Simulation summary

r2SCAN meta-GGA gives ZrRuSn (P-62m) a states at the Fermi level per eV per atom of its element (Zr 4d) of 0.25, a states at the Fermi level per eV per atom of its element (Ru 4d) of 0.53, a states at the Fermi level per eV per atom of its element (Sn 5s) of 0.013 and a states at the Fermi level per eV per atom of its element (Sn 5p) of 0.20.
r2SCAN meta-GGA gives BaCa3Ag2 (C2/m) a states at the Fermi level per eV per atom of its element (Ba 5d) of 1.05, a states at the Fermi level per eV per atom of its element (Ca 3d) of 0.58 and a states at the Fermi level per eV per atom of its element (Ag 4d) of 0.022.